InGaZnO4 (amorphous, low density, 4.75 g/cm³), Zn atom (bonded to 4 O at 1.89 to 2.48 Å), defect-free, quenched sample 6
functional: LAK on r²SCAN geometries
remark: such values missed their lab check; a learned potential made the glass
⁶⁷Zn quadrupolar coupling constant C_Q: 42.6 MHz